crystal, symmetry, system, method, remark, result
BiLiO3, R-3c, (0001)-plane biaxial strain: -1%, MACE-MPA-0 (machine-learned potential), -, volume 12.4 Å³/atom
Nb2TaCO2, Cm, under uniaxial strain of +1% in the [010] direction, PET-OMat-S (machine-learned potential), -, "energy relative to the unstrained cell 1.136 meV/atom; uniaxial stress, positive in tension 3.135 GPa"
α-quartz GeO2, P3_221, "+1.5% uniaxial deformation along [1-100], cell otherwise fixed", WC, -, mean electron mass 0.41 m_e
GeSiO4, Cmmm, -, PBE, without LO-TO splitting, top optical phonon 846 cm-1
AlInPSb, Pmm2, under uniaxial strain of -3% in the [001] direction, LDA, -, "energy relative to the unstrained cell 4.163 meV/atom; uniaxial stress, positive in tension -1.622 GPa"
InPO3, R3m, +0.75% uniaxial strain along [11-20], rev-vdW-DF2, -, "energy relative to the unstrained cell 0.158 meV/atom; uniaxial stress, positive in tension 0.870 GPa"
Ag2K2SeTe, P4mm, -, r2SCAN, -, volume 28.2 Å³/atom
ScAg2In, Fm-3m, -, PBE, -, lowest optical phonon at the zone centre (negative if imaginary) 99.45 cm⁻¹
MoSe2, -, 2D sheet, PBE, -, ionization energy 5.32 eV
Sn3ZrS8, -, "2D sheet, uniaxial strain of -0.75% in the sheet plane, transverse to the shortest primitive vector", PBE0@PBE, -, theoretical smallest direct gap 2.826 eV
Zr3CN2, C2/m, "C2/m ordering, 44% unlike pairs", PET-OMAD-S (machine-learned potential), -, shear modulus (Hill average) 144.3 GPa; Young's modulus (Hill average) 358.5 GPa; Poisson's ratio (Hill average) 0.242; longitudinal speed of sound in a polycrystal 7.691 km/s; transverse speed of sound in a polycrystal 4.484 km/s; elastic Debye temperature 645.0 K
Pb4Nb2O9, P-3m1, at 4 GPa, PBE0@PBE, -, theoretical smallest direct gap 4.158 eV